Sc2AlInN4 (Pmm2) | r²SCAN+rVV10 (remark: doubtful: it includes the strain energy of another functional's geometry) | ΔH_mix relative to ScInN2 (Pmmn) and ScAlN2 (Pmmn) 70.73 meV atom⁻¹